According to BEEF-vdW on rescaled rev-vdW-DF2 geometries, near-surface outward diffusion of atomic N in the Si-terminated ZrSi2(021) slab (axes c < a < b, the most weakly bound atom of an adsorbed layer of 9.8 N atoms/nm² (6 per cell), with the others left on the surface, from its most stable site up to 2.58 Å deep to that on the surface) (remark: not checked against measurements; the layer reconstructs the surface, and other reconstructions may be lower; metastable, as a structure with one of the layer's atoms under the surface lies lower; not the effective barrier, as the route passes a lower minimum that would trap the atom) has an ETS − EIS without zero-point energy of 0.29 eV.
According to BEEF-vdW on rescaled rev-vdW-DF2 geometries, F in-diffusion at the Si/Ti-terminated C54-TiSi2(131) surface (axes a < b < c, the most weakly bound atom of an adsorbed layer of 9.5 F atoms/nm² (7 per cell), with the others left on the surface, from its most stable site up to 2.15 Å deep to that 2.15 to 4.3 Å deep) (remark: not checked against measurements; metastable, as a structure with a displaced host atom lies over 1 eV lower; the saddle leads to a state with a displaced host atom; not the effective barrier, as the route passes a lower minimum that would trap the atom) has an ETS − EIS without zero-point energy of 1.01 eV.
At the rev-vdW-DF2 level, inward diffusion of S at the Si/Ti-terminated TiSi(210) surface (axes b < c < a, 1.0 S atoms/nm², from its most stable site up to 2.15 Å deep to that 2.15 to 4.3 Å deep) (remark: not checked against measurements; metastable, as a structure with a displaced host atom lies over 1 eV lower; the saddle leads to a state with a displaced host atom; not the effective barrier, as the route passes a lower minimum that would trap the atom) shows an ETS − EIS without zero-point energy of 1.12 eV.
At the rev-vdW-DF2 level, H out-diffusion at the N-terminated ε-TaN(10-11) surface (the most weakly bound atom of an adsorbed layer of 9.5 H atoms/nm² (8 per cell), with the others left on the surface, from its most stable site up to 2.15 Å deep to that on the surface) (remark: not checked against measurements; the highest saddle may be that of a move along the surface; the saddle leads to a state with another adatom moved; not the effective barrier, as the route passes a lower minimum that would trap the atom) shows an ETS − EIS without zero-point energy of 1.31 eV.
At the rev-vdW-DF2 level, outward diffusion of O at the Si-terminated hexagonal MoSi2(10-11) surface (1.4 O atoms/nm², from its most stable site up to 2.15 Å deep to that on the surface) (remark: not checked against measurements; a host atom moved far off its site; the saddle leads to a state with a displaced host atom; not the effective barrier, as the route passes a lower minimum that would trap the atom) shows an ETS − EIS without zero-point energy of 0.11 eV.
At the BEEF-vdW on rescaled rev-vdW-DF2 geometries level, inward migration of O at the NiSi2(111) surface with Si termination (the most weakly bound atom of an adsorbed layer of 5.9 O atoms/nm² (3 per cell), with the others left on the surface, from its most stable site on the surface to that up to 2.58 Å deep) (remark: not checked against measurements; the layer reconstructs the surface, and other reconstructions may be lower; metastable, as a structure with a displaced host atom lies lower; the saddle leads to a state with a displaced host atom; not the effective barrier, as the route passes a lower minimum that would trap the atom) shows an ETS − EIS without zero-point energy of 1.09 eV.
According to RPBE on rescaled rev-vdW-DF2 geometries, inward transport of carbon atoms at the (100)-oriented tungsten surface (1.2 C atoms/nm², from its most stable site up to 2.15 Å deep to that 2.15 to 4.3 Å deep) (remark: not checked against measurements; not the effective barrier, as the route passes a lower minimum that would trap the atom) has an ETS − EIS without zero-point energy of 2.58 eV.